Compound; Space group; Theory; a-axis length [Å]; Lattice parameter b [Å]; c lattice constant [Å]
Eu2NiP3; Pnma; PBE+U; 7.599; 4.178; 16.14